First-principles data

| Compound | System | Theory | Remark | Reaction energy (to the separated products) [eV] | Desorption energy of the gaseous product [eV] |
|---|---|---|---|---|---|
| Cl-terminated Si(100)-(2×1), one Cl per dimer atom | etch step (*Si)2SiCl2 → the surface without it + SiCl2(g) (SiCl2 leaving; once the site has reacted with 1 Cl2), periodic surface cell, 1.18 nm² in area | HSE06-D3(BJ)//r2SCAN+rVV10 | r2SCAN+rVV10 missed its lab check on desorption; includes the strain of a crowded layer | 1.76 | 0.39 |